Calculated properties

Crystal	Symmetry	Case	Method	net spin within the atom's Voronoi cell [electrons]
Si (silicon)	-	B–vacancy pair (VSi–BSi), charge 0, spin 1/2, about Cs symmetry, nucleus: Si with 4 Si at 2.35 to 2.36 Å, 3.81 Å from the atom with the most spin, mean of 2 alike	DD-PBE0 on HSE06 geometries	0.035
4H-SiC	P63mc	Zn on Si's site, 4H polytype, charge +1, spin 3/2, on the hexagonal site of Si, about C3v symmetry, nucleus: Si with 4 C at 1.87 to 1.88 Å, 1.87 Å from the atom with the most spin, mean of 3 alike	DD-PBE0 on HSE06 geometries	0.007
monoclinic hafnium dioxide	P2₁/c, #14	substitutional Co impurity at the Hf site (CoHf), charge -2, spin 3/2, about C1 symmetry, nucleus: Hf with 7 O at 1.97 to 2.29 Å, 3.84 Å from the atom with the most spin	PBEsol on HSE06 geometries	0.007